DFT results

Ca₂V₂O₇ (calcium pyrovanadate) [No. 12] was studied in LDA+U (remark: doubtful), where its orientationally averaged effective hole mass (harmonic average) equals 2.990 m_e. Within DFT-PBEsol, a Ni atom occupying a Nb lattice site in niobium sulfide (Nb₃S₄) [No. 176] (on 1 of 12 sublattice sites) is found to have a density of states within about 0.4 eV of the Fermi energy of 0.410 states/eV per atom.